Nb<sub>3</sub>Te<sub>2</sub> in I4/mmm, #139 / DFT (LDA) / near-Fermi-level density of states (DOS, window half-width ≈ 0.2 eV) 0.492 states/eV per atom
Ga<sub>2</sub>AlIn<sub>3</sub>P<sub>3</sub>Sb<sub>3</sub> in P31c, #159 / PET-MAD-S 1.6 (machine-learned potential) / modulus of rigidity (Hill average) 29.93 GPa / Hill-averaged Young's modulus 76.24 GPa / maximum phonon frequency at Γ (simulation cell) 410.6 cm⁻¹ / energy measured from that of the P31m ordering with an unlike-pair fraction of 67% 0.000 meV per atom / ν<sub>H</sub> 0.274 / empirically estimated Vickers hardness 4.519 GPa